Task: estimate the r2SCAN+D4 result for hexagonal InGaO<sub>3</sub> (P6<sub>3</sub>/mmc) (remark: without LO-TO splitting).
Answer: maximum zone-center phonon frequency (no LO-TO splitting) 681 cm-1

Q: What does PET-OMat-S (machine-learned potential) give for Sc<sub>3</sub>N<sub>2</sub> (P-3m1) (+1% biaxial strain parallel to (0001)) (remark: without LO-TO splitting)?
A: The maximum zone-center phonon frequency (no LO-TO splitting) is 519 cm-1.